DFT results

fluorine substituting for oxygen in amorphous indium gallium zinc oxide (In:Ga:Zn = 4:1:1), at an O site originally bonded to In at 2.11 Å, In at 2.11 Å, In at 2.11 Å by HSE06 (relaxed in HSE06) (remark: a learned potential made the glass; not checked against measurements; one site in one model; may include the glass's own relaxation) -> E_c − ε(-1/+1) -0.89 eV
B in place of one Si atom 3.1 Å below the Ni-terminated δ-Ni2Si(100) surface, axes b < a < c by rev-vdW-DF2 -> B height above the topmost atoms of the clean surface -2.98 Å, displacement Δr of B from its nominal lattice site 0.20 Å, shortest d(B–Ni) 2.15 Å, QTAIM charge of B -0.11 e, greatest distance moved by a host atom 0.27 Å
SiO2 on the polar faces of 4H-SiC (model 4), C atom (bonded to 3 Si at 1.79 to 1.80 Å; 2.0 Å from the defect's centre; 3.1 Å into the 4H-SiC from the interface at the C face (000-1) of 4H-SiC) at a Si vacancy (charge -2; spin moment 2 μB; 3.9 Å into the 4H-SiC from the interface at the C face (000-1) of 4H-SiC) in a stack by PBEsol ΔSCF on HSE06 geometries (remark: atoms' shifts narrowly missed their lab check; one small model of the interface) -> C 1s binding-energy shift excluding final-state screening, vs. the same atom with no defect -1.81 eV, final-state (screening) contribution to the C 1s binding energy shift relative to the same atom in the defect-free structure -0.62 eV
amorphous In-Ga-Zn oxide (In:Ga:Zn = 5:1:6), O atom (neighbours Zn at 1.90 Å (which has 3 O), Zn at 2.00 Å (4 O), In at 2.05 Å (4 O); 2.77 Å from the defect) at an O vacancy holding one H (charge 0; as H on metal; the missing O was bonded to 1 In and 3 Zn; nearest metals Zn at 1.9 Å, Zn at 2.0 Å, In at 2.2 Å, Zn at 2.2 Å and Zn at 3.1 Å) by r²SCAN (remark: not checked against measurements; a learned potential made the glass; it may ionize in a larger cell; this form is never the stable one in HSE06) -> one-third of the trace of the ¹⁷O hyperfine tensor -57.8 MHz, smallest-magnitude principal component of the oxygen-17 hyperfine interaction -53.7 MHz, intermediate-magnitude principal value of the ¹⁷O hyperfine tensor -54.6 MHz, largest-magnitude principal value of the ¹⁷O hyperfine tensor -65.1 MHz
Ru(0001), with a quarter layer of O in hcp hollows (2×2), Sn atom (bonded to O of the surface) of reacted SnCl4 (split into Cl3Sn (on O and Ru) and Cl (on Ru)), coverage 0.99 per nm² by RPBE ΔSCF on r2SCAN+rVV10 geometries (remark: not checked against measurements; other products may be lower) -> Sn 3d5/2 CLS relative to Sn coordinated to 4 Cl in an isolated SnCl4 molecule, with the pre-adsorption surface work function added -3.16 eV
gas-phase reaction Ru(EtCp)(dmpd) + Si(OH)(NH2)3 → Ru(OSi(NH2)3)(EtCp) + Hdmpd, second reactant: a molecular model of a silanol on nitride; surface modeled: silicon nitride; Hdmpd: 2,4-dimethyl-1,3-pentadiene, dmpd: 2,4-dimethylpentadienyl by ωB97M-V//ωB97X-D3(BJ) -> quantum tunnelling correction factor at 100 °C from the Eckart model for the highest transition state 1, quantum tunnelling correction factor at 200 °C from the Eckart model for the highest transition state 1, quantum tunnelling correction factor at 300 °C from the Eckart model for the highest transition state 1, quantum tunnelling correction factor at 400 °C from the Eckart model for the highest transition state 1
rutile GeO2, Zn substitutional on Ge (Zn_Ge), charge -2 by r²SCAN (remark: such values missed their lab check) -> O 1s BE(defective) − BE(pristine), initial state only, 4-atom mean for the lower-valued of 2 kinds of site at 2.0 Å from the defect centre -1.67 eV, O 1s BE(defective) − BE(pristine), initial state only, 2-atom mean for the higher-valued of 2 kinds of site at 2.0 Å from the defect centre -1.40 eV, mean initial-state Ge 2p binding energy shift of 2 atoms at 2.8 Å from the defect centre, relative to the pristine crystal -0.95 eV, mean initial-state O 1s binding energy shift of 2 atoms at 3.3 Å from the defect centre, relative to the pristine crystal -0.56 eV, mean initial-state O 1s binding energy shift of 2 atoms at 3.4 Å from the defect centre, relative to the pristine crystal -0.56 eV, mean initial-state Ge 2p binding energy shift of 3 atoms at 3.4 Å from the defect centre, relative to the pristine crystal -0.69 eV
WC [P-6m2], dissolved Si, rich limits set by the pure elements or spontaneous vacancies, ignoring other compounds by optB86b-vdW on r2SCAN geometries (remark: the same calculation in r2SCAN missed its lab check) -> activation energy for W-vacancy-mediated diffusion at equilibrium under W-rich conditions, referenced to the most stable site 10.53 eV, activation energy for C-vacancy-mediated diffusion at equilibrium under W-rich conditions, referenced to the most stable site 5.31 eV, activation energy for W-vacancy-mediated diffusion at equilibrium under C-rich conditions, referenced to the most stable site 9.06 eV, activation energy for C-vacancy-mediated diffusion at equilibrium under C-rich conditions, referenced to the most stable site 5.80 eV
cleavage of the Ga–As bond by aqueous OH⁻ in the GaCl2(H2O)-AsH2 cluster model of GaAs, 3 further explicit waters, etchant at 1 mol/L, hydrolysis by ωB97M-V/C-PCM//B3LYP-D4 (remark: this method missed its lab check; in ωB97M-V/SMD it lies below a neighboring minimum, so is no barrier from that side; includes the metal's uptake of water; the metal may hold too few waters) -> G(TS2) − G(separated reactants) for H transfer at 25 °C -4.0 kJ mol⁻¹
silanol-terminated SiO2 (α-cristobalite, (101) face) with 4.9 single ≡Si–OH sites per nm², C atom (in C4H13MoN2; bonded to 3 H and N; 2.5 Å above the adsorbate-free surface's top heavy atom; one of 2 alike) of the adsorbed product of the step O-Mo(NMe2)3* → O-MoH(NMe2)2* + MeN=CH2 (earlier: Mo(NMe2)4 binds at O-H and loses NMe2 as HNMe2), coverage 0.61 per nm² by PBEsol ΔSCF on r2SCAN+rVV10 geometries (remark: its lab check passed, but had no case like this; not fully relaxed in its magnetic state; the product may have lower forms) -> C 1s core-level binding energy (CLBE, from the surface's pre-adsorption vacuum level, aligned to one measured peak) 291.50 eV
HF-adsorbed anatase TiO2(101) (3.4 HF/nm², initially bare), 1.16 nm² cell by r2SCAN+rVV10 (remark: a rebuilt layer, which a real surface needn't reach) -> highest occupied state of the slab relative to the vacuum level -7.84 eV, E_LUMO − E_vac of the slab -5.11 eV
the gas-phase dissociative ionization e⁻ + BMe(NH2) → B(NH2) + CH3⁺ + 2 e⁻ by CCSD(T)//ωB97X-D3(BJ) (remark: not checked against measurements) -> minimum energy thermochemically required for the reaction at 0 K 12.62 eV
a-InZnO (In:Zn = 1:5), Zn atom (bonded to 5 O; 3.89 Å from the defect) at an O vacancy holding one H (charge +1; as H on metal; the missing O was bonded to 1 In and 3 Zn; nearest metals Zn at 1.9 Å, Zn at 2.0 Å, In at 2.4 Å, Zn at 2.8 Å and Zn at 3.1 Å) by r²SCAN (remark: not checked against measurements; a learned potential made the glass; without the cell's charged background, about 0.2 eV higher per unit of positive charge; with the core hole its sign may differ) -> initial-state Zn 1s core-level binding energy shift relative to the Zn average in the defect-free film -0.41 eV, change in the atom's initial-state Zn 1s binding energy on introducing the defect 0.00 eV
c-Si, complex of a Ge substitutional and a N interstitial (Ge_Si–N_i), charge -1, C1 symmetry, local vibrational mode: the 2nd highest of 2 by r²SCAN -> mode KE fraction on one Si at 1.64 Å from defect N (higher of 2 values) 0.40, fraction of the mode's kinetic energy on a Si atom 1.64 Å from the defect's N atom (smaller fraction of 2 such atoms) 0.40, fraction of the mode's kinetic energy localized on the defect's N atom 0.19
F_O in amorphous Ga-Zn oxide (Ga:Zn = 1:1), at an O site originally bonded to Ga at 1.83 Å, Ga at 1.84 Å, Zn at 1.98 Å by HSE (remark: a learned potential made the glass; not checked against measurements; one site in one model) -> energy change on filling the oxygen vacancy from ½F2 (charge 0 before and +1 after, Fermi level at the conduction band edge, negative if favourable) -3.60 eV, energy change on filling the oxygen vacancy from ½F2 (charge +2 before and +1 after, Fermi level at the conduction band edge, negative if favourable) -5.59 eV
single H-for-Ni substitution 0.2 Å under the mixed Al–Ni termination of NiAl(110), H sits at the side of the vacancy, whose formation is included by RPBE on rescaled rev-vdW-DF2 geometries (remark: the same calculation in rev-vdW-DF2 missed its lab check on pure metals) -> substitution energy (H taken from gaseous ½ H2, Ni returned to ferromagnetic solid Ni) 0.85 eV, energy change on moving the impurity to this site from an equivalent site 4.2 Å below the surface -0.69 eV
fluorine substituting for oxygen in amorphous indium gallium zinc oxide (In:Ga:Zn = 1:4:1), at an O site originally bonded to Ga at 1.80 Å, Ga at 1.81 Å, Ga at 2.03 Å, Fermi level at the conduction band minimum, against ½F2 and ½O2 by DD-PBE0 (remark: a learned potential made the glass; not checked against measurements; one site in one model; the ion has left its site, so it's more like an interstitial near a neutral vacancy) -> E_form, charge state -1 0.00 eV
adsorption structure of H2S on bare, non-hydroxylated m-ZrO2(-111), coverage 0.75 per nm², intact by r2SCAN+rVV10 (remark: at best metastable, as a reacted form is lower in r2SCAN+rVV10) -> net Bader charge of the adsorbate 0.03 e, adsorption-induced vacuum level shift -0.10 eV
InGaZnO4 in the amorphous state, nearest metal to an H on metal at an O vacancy holding one H (charge +1) by r²SCAN (remark: such values missed their lab check; a learned potential made the glass; some sites include a lasting rearrangement of the glass) -> average magnitude of C_Q(⁷¹Ga) over 22 such Ga sites 14.4 MHz, smallest magnitude of the ⁷¹Ga quadrupole coupling constant C_Q over 22 sites where the metal is Ga 5.6 MHz, magnitude of the strongest ⁷¹Ga NMR quadrupolar coupling C_Q among 22 such Ga sites 21.5 MHz, 1σ spread in the absolute ⁷¹Ga quadrupole coupling constant C_Q across 22 sites where the atom is Ga 4.6 MHz, size of the quadrupole coupling C_Q of ⁷¹Ga (mean over the 15 sites where it's bonded to 3 O and 1 H) 12.9 MHz, size of the quadrupole coupling C_Q of ⁷¹Ga (mean over the 7 sites where it's bonded to 4 O and 1 H) 17.7 MHz
initially bare RuAl(110), after adsorbing 1.0 H per nm², reaction 1/2 H2(g) → H(surface), 1.00 nm² cell by r2SCAN+rVV10 (remark: this method missed its lab check; r2SCAN+rVV10's magnetism here may be an artefact) -> ΔE_r averaged over coverage from 0 to this value -0.77 eV
electron-induced dipolar dissociation of gaseous GaFBr into Br⁻ and GaF⁺ by B2GP-PLYP-D3(BJ)//ωB97X-D3(BJ) (remark: not checked against measurements) -> minimum energy thermochemically required for the reaction at 0 K 8.63 eV
free-standing (100) film of 4 cation layers cut from body-centred tetragonal (P42/mnm) ZnO, indexed on a 5.5 × 5.5 × 3.3 Å cell, bare by r2SCAN+rVV10 (remark: this method missed its lab check) -> percentage change from bulk in the separation of cation layers 1 and 2 (labelled from the surface inwards, mean of upper and lower faces) -4.8 %, percentage change from bulk in the separation of cation layers 2 and 3 (labelled from the surface inwards, mean of upper and lower faces) -2.0 %
Ga2O3 in the amorphous state, Ga atom (bonded to 5 O; 3.70 Å from the defect) at an O vacancy holding one H (charge +1; as H on metal; the missing O was bonded to 3 Ga; nearest metals Ga at 1.7 Å, Ga at 2.0 Å, Ga at 2.0 Å, Ga at 2.9 Å and Ga at 3.1 Å) by r²SCAN (remark: such values missed their lab check; a learned potential made the glass; the sign means little, as η is near 1) -> C_Q(⁷¹Ga) -16.5 MHz, EFG asymmetry parameter η 0.99
isolated neutral As–Mo atom pair, lowest electronic state found, spin-unrestricted by scalar-relativistic r2SCAN -> number of unpaired electrons (n_α − n_β) at r = 0.7 Å 1, number of unpaired electrons (n_α − n_β) at r = 0.8 Å 1, number of unpaired electrons (n_α − n_β) at r = 0.9 Å 1, number of unpaired electrons (n_α − n_β) at r = 1 Å 1, number of unpaired electrons (n_α − n_β) at r = 1.1 Å 1, number of unpaired electrons (n_α − n_β) at r = 1.2 Å 1
gas-phase reaction AlMeCl2 + NH3 → AlCl2(NH2) + CH4 by transition-state theory on CCSD(T)//PBE0-D3(BJ) (remark: not checked against measurements; the barrier from the reactants' complex may be much higher) -> log10 k_eff (s⁻¹) per molecule at 100 Pa co-reactant pressure and 200 °C 0.0, log10 k_eff (s⁻¹) per molecule at 100 Pa co-reactant pressure and 300 °C 0.4, log10 k_eff (s⁻¹) per molecule at 100 Pa co-reactant pressure and 400 °C 0.8
gaseous Fe(C6H6)(chd), chd: 1,3-cyclohexadiene by PBE0-D3(BJ) -> magnitude of the dipole moment 1.71 D, HOMO energy level -5.31 eV, calculated frontier orbital energy gap 5.04 eV, vibrational zero-point energy 599.8 kJ mol⁻¹, S°_298 417 J/(mol K), harmonic frequency of the mode with the highest IR intensity 3016 cm-1
rutile SnO2, Ga substitutional on Sn (Ga_Sn), charge 0, spin 1/2, about C2v symmetry, nucleus: O with 2 Sn at 2.19 Å and 1 Ga at 2.20 Å, with the most spin by PBEsol on HSE06 geometries -> ¹⁷O hyperfine coupling (A_xx + A_yy + A_zz)/3 -16.0 MHz, ¹⁷O dipolar hyperfine coupling T (A∥ = a_iso + 2T) -64.6 MHz, ¹⁷O quadrupolar coupling constant C_Q -2.60 MHz, N↑ − N↓ in the atom's Voronoi cell 0.454 electrons
the reaction CH3CH(CH3)OH* → CH3CH(CH2)OH* + H* on Ni(111) by harmonic transition-state theory on RPBE//rev-vdW-DF2 -> log10 of the forward rate constant in s⁻¹ at 200 °C 1.9, log10 of the forward rate constant in s⁻¹ at 300 °C 3.6, log10 of the forward rate constant in s⁻¹ at 400 °C 4.9, base-10 logarithm of the per-site reverse rate constant in s⁻¹ at 300 °C and unit coverages 7.6, log10 of the reaction probability per gas-surface collision at 300 °C -14.1
isolated neutral Si–I atom pair, lowest electronic state found, the interaction energy over the bare nuclei's repulsion by scalar-relativistic r2SCAN (remark: not checked against measurements) -> interatomic screening function at 0.25 Å separation 0.184, interatomic screening function at 0.3 Å separation 0.148, interatomic screening function at 0.35 Å separation 0.119, interatomic screening function at 0.4 Å separation 0.0957, interatomic screening function at 0.45 Å separation 0.0780, interatomic screening function at 0.5 Å separation 0.0646
reaction Rh(Me-amd)(CO)2(g) → Rh(s) + 1/2 CH3NC(CH3)NCH2(g) + HCN(g) + 2 CO(g) + CH4(g), Me-amd: N,N'-dimethylacetamidinate by r2SCAN+rVV10//rev-vdW-DF2 (remark: this method missed its lab check, putting depositions too far uphill) -> reaction energy without zero-point or thermal corrections 2.81 eV, reaction Gibbs energy at 200 °C with all gaseous species at partial pressures of 1 bar 0.14 eV, reaction Gibbs energy at 300 °C with all gaseous species at partial pressures of 1 bar -0.35 eV, reaction Gibbs energy at 400 °C with all gaseous species at partial pressures of 1 bar -0.84 eV
bare (111) face of copper, reaction Ru(tmm)(CO)3 → Ru(tmm)(CO)2* + CO* (Ru(tmm)(CO)3 = tricarbonyl(trimethylenemethane)ruthenium) at a full inhibitor layer of pivalic acid (bound by tBuCOOH → C5H9O2* + ½ H2; 3.4 per nm²), less one molecule per cell,, 1.48 nm² cell by optB88-vdW//r2SCAN+rVV10 (remark: not checked against measurements; an unconfirmed saddle; the inhibitors move aside, over an unknown barrier) -> TS energy relative to separated reactants -0.03 eV, reaction barrier from the adsorbed state 0.44 eV, inhibitor-induced shift in transition-state energy (inhibited minus uninhibited surface, each at its best site) 0.01 eV
amorphous indium gallium zinc oxide with an atomic ratio of In:Ga:Zn = 4:2:3, Ga atom (bonded to 4 O; 2.50 Å from the defect) at an O vacancy holding one H (charge -1; as H on metal; the missing O was bonded to 1 In, 1 Ga and 1 Zn; nearest metals Zn at 1.8 Å, In at 1.8 Å, In at 2.8 Å, In at 2.9 Å and Ga at 3.1 Å) by HSE06 on r2SCAN geometries (remark: such values missed their lab check; a learned potential made the glass; metals trap two of the electrons, and in HSE06 such forms are almost never as stable as charge +1; the sign means little, as η is near 1) -> C_Q(⁷¹Ga) 15.2 MHz